Calculated properties

Task: estimate the WC result for the (11-20) surface of InBPSb in P3m1 (3.9 Å film).
Answer: IP 5.06 eV

Q: What does HSE06 give for a two-dimensional crystal of trigonal PtS₂ in P3̄m1, No. 164 (1 ML)?
A: The IP is 7.04 eV.

Q: What does PBEsol give for the rhombohedral Mg₂Zn₃S₃Se₂(112̄0) surface in R3m, No. 160 (film 5.9 angstroms in thickness)?
A: The IP is 6.05 eV.

Task: estimate the PBE+D4 result for the trigonal Hg₂SSe(112̄0) surface in P3m1, No. 156 (film 6.5 angstroms in thickness).
Answer: IP 5.73 eV